{"compound": "a-InGaZnO4 (low density, 5.24 g/cc)", "system": "O atom (bonded to 1 In and 2 Ga at 1.83 to 2.12 Å), undefected host, quenched structure no. 5", "method": "r2SCAN", "remark": "such values missed their lab check; a learned potential made the glass", "quadrupole coupling C_Q of ¹⁷O [MHz]": 5.27, "field-gradient asymmetry η": 0.28}